Q: What does DFT (r2SCAN) give for tungsten mononitride (WN) (P6_3/mmc) (constrained to the NbN lattice)?
A: The mean nearest-neighbour (NN) spacing is 2.210 Å and the mean W-site bond distance (CN = 6) is 2.222 Å.